Calculated properties

compound & system & method & remark & isotropic Ge-73 hyperfine coupling of the atom with the most spin (charge state 0) [MHz] \\
\hline
interstitial H near the Al$_{2}$O$_{3}$/Ge(001) interface & interface 1 (upper (001) face of Ge, against Al$_{2}$O$_{3}$), 3.9 Å deep in Ge, 2 bonded Ge neighbours when charged +1, 1 when charged -1 & HSE06 & one site in one model; this method missed its lab check & -76.4 \\